First-principles data

With r2SCAN, we obtain for the complex formed by a Hf atom occupying a Ge lattice site and a Si atom occupying a Ge lattice site (Hf(Ge)–Si(Ge)) in α-quartz GeO2 (charge 0, C1 symmetry, local vibrational mode: the 5th highest of 9, in a phonon gap) a fractional contribution of the defect's silicon atom to the kinetic energy of the mode of 0.33, a mode kinetic energy fraction on O at 1.62 Å from the defect's Si of 0.23, a mode kinetic energy fraction on O at 1.61 Å from the defect's Si of 0.10, a mode kinetic energy fraction on O at 1.63 Å from the defect's Si of 0.09, a mode kinetic energy fraction on O at 1.64 Å from the defect's Si of 0.09 and a fraction of the mode's kinetic energy on a nearby Ge atom (largest contribution among 3 such atoms) of 0.07.

Calculations on the gas-phase protolysis of the titanium complex Ti(CH3CH(CH3)O)4 by HCl to give Ti(CH3CH(CH3)O)3Cl + CH3CH(CH3)OH with ωB97X-D3(BJ) yield an entropy of reaction at 298 K and 1 bar of 36.4 J/(mol K) and a ΣZPE(products) − ΣZPE(reactants) of 11.8 kJ/mol.

With HSE06, we obtain for H interstitial near the amorphous Al2O3/amorphous SiO2 interface (on the a-Al2O3 side, 3.0 Å from interface 1, bonds: 1 O at charge +1, 2 Al at charge -1) (remark: one site in one model; the H stays a proton, with its electrons on the stack's own atoms) a M_tot (spin) for charge state 0 of 1 μ_B, a shortest bond length of the H atom, to O, charge state 0 of 0.973 angstrom, a q_IAO(H), charge state 0 of 0.39 e and a largest atomic Hirshfeld spin population, on Al, charge state 0 of 0.32 μ_B.

With transition-state theory on rev-vdW-DF2//r2SCAN+rVV10, we obtain for the etch step (*N)3SiF + HF(g) + HF(g) → (*N)2SiF2 + *NH + HF(g) (HF breaking the Si-N back bond, with a second HF as the proton's relay) on a-Si3N4 with 4.3 NH2/nm² and 4.3 NH/nm² (at the Si atom initially bonded to one F (1.60 Å) and three N (1.73, 1.76, 1.78 Å), 1.78 Å bond cleaved, 1.16 nm² surface cell) (remark: r2SCAN+rVV10 missed its lab check on barriers; a higher saddle may lie on the way; a proton is already shared or passed in the adsorbed state; its edge-sharing tetrahedra may be unusually reactive; one patch of a glass that a learned potential made; one site of one small amorphous model; the surface is metastable, as it has a lower form) a log10 k (k in s⁻¹, reaction from the adsorbed state, 25 °C) of 0.0, a log10 k (k in s⁻¹, reaction from the adsorbed state, 250 °C) of 5.5 and a log10 k (k in s⁻¹, reaction from the adsorbed state, 600 °C) of 8.4.

Calculations on the complex formed by a Se atom occupying an As lattice site and a Ga-site vacancy (Se(As)–V(Ga)) in GaAs (charge -1, spin 1/2, about Cs symmetry, nucleus: Se with 3 Ga at 2.48 Å, part of the defect, 3.8 Å from the atom with the most spin) with HSE06 (remark: probably depends on the cell's size; the isotropic part lacks core polarization; in a test radical the isotropic part was over 25% off the all-electron value) yield a smallest-magnitude principal value of the ⁷⁷Se hyperfine tensor of -2.42 MHz, a principal Se-77 HFCC of intermediate magnitude of -9.34 MHz and a largest-magnitude principal value of the ⁷⁷Se hyperfine tensor of -10.0 MHz.

With LAK on r2SCAN geometries, we obtain for a Zn atom (bonded to 5 O; to 4 O without the defect; 2.33 Å from the defect) at an O vacancy holding one H (charge +1; as H on metal; the missing O was bonded to 1 In, 1 Ga and 1 Zn; nearest metals Ga at 1.8 Å, In at 2.1 Å, Zn at 2.3 Å, Ga at 3.1 Å and In at 3.7 Å) in amorphous In-Ga-Zn oxide (In:Ga:Zn = 3:2:1) (remark: such values missed their lab check; a learned potential made the glass) a zinc-67 quadrupolar coupling C_Q of 19.7 MHz.

Calculations on the reaction Si-Si + H2S → Si-SH + H-Si of one molecule with one Si-Si bond in hydrogenated amorphous silicon carbide (SiC:H) with 42% H (modelled as Si40C44H60) (at one 2.21 Å bond picked for a low transition state, with the attacked Si bonded to 1 H, 2 C and 1 Si, and the leaving Si to 3 C and 1 Si at angles of 88°, 100° and 115° to the bond) with rev-vdW-DF2 on r2SCAN+rVV10 geometries (remark: not checked against measurements; the glass is a bond-switching model) yield an initial-state energy (molecule next to the bond) referenced to the free gas and the bare glass of 0.12 eV.

With DD-r2SCAN, we obtain for the complex formed by a C atom occupying a N lattice site and a C atom occupying a N lattice site (C(N)–C(N)) in Si2N2O in Cmc2_1 (most stable configuration of each charge state) (remark: the supercell may bias an open shell's anisotropy; not checked against measurements) a strain derivative of the formation energy in charge state 0 under tensile biaxial strain in the (001) plane of -94 meV/% and a ∂E_form/∂ε for [100] uniaxial loading with free lateral relaxation, tensile strain positive, charge 0 of -14 meV/%.

With RPBE on rescaled rev-vdW-DF2 geometries, we obtain for inward diffusion of O at the Mo/Si-terminated tetragonal MoSi2(110) surface (the most weakly bound atom of an adsorbed layer of 9.3 O atoms/nm² (5 per cell), with the others left on the surface, from its most stable site on the surface to that up to 2.15 Å deep) (remark: not checked against measurements; a whole plane shifted sideways, so it may depend on the slab's size; the highest saddle may be that of a move along the surface; the saddle leads to a state with a displaced host atom; the saddle leads to a state with another adatom moved) a zero-point-exclusive overall barrier height of 0.99 eV.

With r2SCAN+rVV10, we obtain for WF6 on Ge(100)-(2×1) where every dimer carries one SH on one atom and one H on the other, the SH always on the same side of the row (adsorbed as the whole molecule, 0.78 per square nanometre) (remark: not checked against measurements; the gap nearly closes, so it's sensitive to the cell and method) an E_ad (negative values indicate attraction to the surface) of -0.35 eV.

Calculations on the 8-formula-unit perovskite SrHfO3 cell containing 1 Bi and 1 Li in place of Sr atoms (lowest-energy configuration found, zero stress, space group Pm, pseudocubic axes with a ≤ b ≤ c) with LDA (remark: not checked against measurements; the cell is polar, so this may be a frozen ferroelectric's response; includes local shifts around the defects) yield a P_ion (formal charges) of 14.6 μC cm⁻².

Calculations on the reaction MoO2I2* → MoO2I* + I* on Mo(321) precovered with 12.6 NH per nm² (1.11 nm² cell) with harmonic transition-state theory on r2SCAN+rVV10//rev-vdW-DF2 (remark: the same calculation in rev-vdW-DF2 missed its lab check on clean surfaces' barriers; may be too fast, as any rise to the separated fragments isn't counted) yield a common logarithm of the reaction probability per surface collision from the gas phase at 300 °C, layer blocking not included of 0.0.

With r2SCAN, we obtain for a Zn atom (bonded to 5 O at 2.03 to 2.08 Å) (the lower in coupling of 2 such) in amorphous In-Ga-Zn-O (In:Ga:Zn = 5:1:6) (non-defective cell, melt-quench realization 5) (remark: such values missed their lab check; a learned potential made the glass) a zinc-67 quadrupolar coupling C_Q of -10.2 MHz and a quadrupole asymmetry parameter η of 0.44.

With transition-state theory on RPBE//r2SCAN+rVV10, we obtain for the reaction O-Ta(NtBu)(NEt2)2* + H2O → O-Ta(NtBu)(NEt2)(OH)* + HNEt2 (co-reactant's ligand exchange; following O-H* + Ta(NtBu)(NEt2)3 → O-Ta(NtBu)(NEt2)2* + HNEt2; the grafted Ta is bonded to two O of the surface) on hydroxylated m-HfO2(-111), OH_t = 2.3 nm⁻² and OH_br = 2.3 nm⁻² (t = terminal, br = bridging) (1.31 nm² supercell) (remark: r2SCAN+rVV10 missed its lab check on barriers; a higher saddle may lie on the way; the barrier may be largely the molecule's release from another site) a log10 of the surface reaction rate constant in s⁻¹, starting from the adsorbed state, at 400 °C of 7.9.

With optB88-vdW//rev-vdW-DF2, we obtain for the step AlH(CH3)2* → AlH(CH3)* + CH3* on the (001) surface of η2-CuAl (b < c < a) with Al/Cu termination (remark: this method puts whole depositions too far uphill) a ΔE of reaction with adsorbates at infinite separation of -0.39 eV.

With HSE06, we obtain for a Ti atom occupying a Ga lattice site (Ti(Ga)) in GaP (spin magnetic moments of 1 and 2 μB in charge states 0 and -1, respectively) a trap level E_t − E_v (−1/0) of 1.54 eV and a trap depth E_c − E_t (−1/0) of 0.72 eV. In experiments on GaP (F-43m), the defect level below the conduction band is 0.5 eV (for Ti, acceptor).